First-principles data

r2SCAN-D4/SMD//B3LYP-D4 run on aqueous Si–C hydrolysis by H2O in SiC or SiCO modeled as a Si(OH)3-CH2SiH3 cluster, associative pathway in pure water, 3 extra explicit H2O (remark: this method missed its lab check; in ωB97M-V/SMD it lies below a neighboring minimum, so is no barrier from that side) finished: Gibbs energy of the first transition state relative to the separated reactants (Si-O forms and 2 H transfers, 25 °C) = 91.6 kJ/mol
r2SCAN+rVV10 run on Ti-site-substituted CaTiO3 in the perovskite structure (6 Hf per 8 f.u.), single SQS, zero stress, space group P1, pseudocubic axes with a ≤ b ≤ c (remark: not checked against measurements) finished: lattice constant a = 3.926 Å, lattice constant b = 3.936 Å, lattice constant c = 3.961 Å, volume per formula unit = 61.17 Å³, mean bond angle at the anions that join octahedra = 147.6 degrees, largest deviation of a cell angle from 90° = 1.8 degrees
transition-state theory on ωB97M-V//r2SCAN+rVV10 run on a-Ta2O5 (4.7 OH/nm²), tricarbonyl(1,3-cyclohexadiene)ruthenium adsorbed, in-plane cell area 1.27 nm², pressure of the gas 10 Pa (remark: not checked against measurements; one patch of a glass that a learned potential made; the slab has a lower form) finished: log10 of the equilibrium fractional coverage by the intact molecule, ignoring reactions (250 °C) = -4.1
ωB97M-V//r2SCAN+rVV10 run on Si(100)-(2×1), with one Cl on each dimer atom, full inhibitor layer of butanethiol (bound by BuSH + Cl* → C4H9S* + HCl), 1.18 nm² cell, 6.8 molecules per nm² (remark: r2SCAN+rVV10 missed its lab check on layers' densities and losses; the full layer is unfavourable at 200 °C and 100 Pa; this layer may not form) finished: mean reaction energy per molecule = 0.09 eV, reaction energy of putting back the most weakly held molecule = -0.07 eV
PBEsol on HSE06 geometries run on SiO2 on the {0001} faces of 4H-SiC, interstitial H (charge -1; 0.6 Å into the amorphous SiO2 from the interface at the Si face (0001) of 4H-SiC; nearest its centre are H at 0.0 Å, Si at 1.5 Å and O at 2.7 Å) in a stack (remark: atoms' shifts narrowly missed their lab check; one small model of the interface) finished: initial-state Si 2p binding-energy shift caused by the defect (one atom 1.5 Å from the defect's centre) = -0.90 eV, initial-state O 1s binding-energy shift caused by the defect (one atom 2.7 Å from the defect's centre) = -0.36 eV, initial-state Si 2p binding-energy shift caused by the defect (one atom 2.7 Å from the defect's centre) = -0.34 eV, initial-state C 1s binding-energy shift caused by the defect (one atom 2.7 Å from the defect's centre, the lower in value of 2 sorts there) = -0.67 eV, initial-state C 1s binding-energy shift caused by the defect (one atom 2.7 Å from the defect's centre, the higher in value of 2 sorts there) = 0.11 eV, initial-state C 1s binding-energy shift caused by the defect (one atom 2.8 Å from the defect's centre) = -0.64 eV
LAK on r2SCAN geometries run on amorphous Ga-Zn oxide (Ga:Zn = 1:2), O atom (neighbours Ga at 1.85 Å (which has 4 O), Ga at 1.89 Å (5 O), Zn at 1.97 Å (4 O); H at 2.25 Å; 2.25 Å from the defect) at interstitial H (charge 0; as H on metal; nearest metals Zn at 1.8 Å, Zn at 2.3 Å, Zn at 2.4 Å, Ga at 2.7 Å and Ga at 2.8 Å) (remark: a learned potential made the glass; the structure isn't a minimum in HSE06; this form is never the stable one in HSE06) finished: isotropic ¹⁷O hyperfine coupling = -36.8 MHz, principal ¹⁷O hyperfine value (smallest in size) = -21.8 MHz, principal ¹⁷O hyperfine value (middle in size) = -22.2 MHz, principal ¹⁷O hyperfine value (largest in size) = -66.4 MHz
rev-vdW-DF2 run on NiCl on Al/Ni-terminated NiAl(110) with 7.5 preadsorbed AlCl per nm², lateral cell area: 0.94 nm² (remark: this method missed its lab check on clean surfaces; the layer rearranges into a higher form than its reference, and a lower one may exist) finished: formation energy (against Ni(s), HCl(g) and H2(g)) = 0.12 eV, change in adsorption energy from the clean surface (positive if weaker) = 0.60 eV
dielectric-dependent range-separated hybrid r2SCAN run on Hf adatom on freestanding monolayer 1T-PtSe2 (remark: an unsure charge correction; such values missed their lab check) finished: transition level above valence band (+2/+1) = -0.08 eV, transition level below conduction band (+2/+1) = 2.56 eV, transition level relative to the vacuum level (+2/+1) = -6.53 eV
DD-r2SCAN run on monoclinic HfO2 (space group P21/c), Re_Hf, M_tot = 0 μ_B at q = +3, M_tot = 1 μ_B at q = +2 (remark: such values missed their lab check) finished: relaxation energy (charge +3, from the geometry of charge +2) = 0.89 eV, Huang Rhys factor (charge +3, from the geometry of charge +2) = 20, effective phonon energy (charge +3, along the +3/+2 configuration coordinate) = 37 meV, relaxation energy (charge +2, from the geometry of charge +3) = 0.97 eV, Huang Rhys factor (charge +2, from the geometry of charge +3) = 22, effective phonon energy (charge +2, along the +3/+2 configuration coordinate) = 37 meV
PBE0-D3(BJ)//ωB97X-D3(BJ) run on gas-phase negative ion formation via e⁻ + LaCl3(NH3) → LaCl2(NH3) + Cl⁻ (remark: not checked against measurements) finished: thermochemical threshold energy at 0 K = 1.96 eV
ωB97M-V/SMD//B3LYP-D4 with no outer waters and a literature proton hydration energy run on aqueous half-reaction [VO(OH)3] + H2O + e⁻ ⇌ [VO(OH)3(H2O)]⁻ (remark: this method missed its lab check; the method's mean absolute error on like measurements is 0.49 V) finished: standard reduction potential vs SHE = 0.21 V
LAK ΔSCF on r2SCAN geometries run on Mo(110)/a-SiO2/Mo(110) stack with 1.8 extra O atoms per nm², Si atom (bonded to 4 O at 1.61 to 1.62 Å; 5.3 Å into the amorphous SiO2 from the electrode's outer plane) in a stack (remark: atoms' shifts narrowly missed their lab check; one small model of the interface; the stack has a lower, rebuilt form; the shift's zero is unsure by a few tenths of an eV; the frozen core made Si's shifts 12% too large in test molecules) finished: core-level Si 2p binding-energy shift (relative to the mean line 3 to 5.5 Å from the metal in the amorphous SiO2) = -0.07 eV
r2SCAN+rVV10 run on α-cristobalite SiO2(101) slab with single (Q3) silanols at a coverage of 4.9 nm⁻², O atom (in H3O3Si; bonded to 2 O) of the adsorbed product of the step O-SiH3* + O3 → O-SiH2(OOOH)* (earlier: SiH3(NiPr2) binds at O-H and loses NiPr2 as HNiPr2), surface coverage 0.61 nm⁻² (remark: the product may have lower forms) finished: shortest bond length O-O = 1.42 Å, longest bond length O-O = 1.47 Å, height above the adsorbate-free surface's top heavy atom = 2.4 Å
r2SCAN+rVV10 run on Al(NMe2)3 adsorbed on bare cubic TaN(100), distorted, undissociated, 0.65 molecules/nm² (remark: the thin slab distorts; the surface is metastable, as it has a lower form) finished: shortest bond from adsorbate N to surface Ta = 2.30 Å, shortest bond from adsorbate Al to surface N = 1.85 Å, largest change in Al-N bond length on adsorption = 0.154 Å, largest change in C-N bond length on adsorption = 0.032 Å
a collision-limit estimate on ωB97M-V//PBE0-D3(BJ) run on gas-phase reaction BCl2(OiPr) → BCl(OiPr) + Cl (remark: not checked against measurements) finished: log10 of an upper bound on the high-pressure rate constant in s⁻¹ (200 °C) = -39.0, log10 of an upper bound on the high-pressure rate constant in s⁻¹ (300 °C) = -29.2, log10 of an upper bound on the high-pressure rate constant in s⁻¹ (400 °C) = -22.3
r2SCAN ΔSCF on r2SCAN+rVV10 geometries run on bare TiN(100), F atom (bonded to N; one of 3 alike) of intact adsorbed NF3, coverage 0.86 per nm² (remark: its lab check passed, but had no case like this; at best metastable, as a reacted form is lower) finished: core-level F 1s binding energy (from the Fermi level, calibrated to one measured line) = 686.86 eV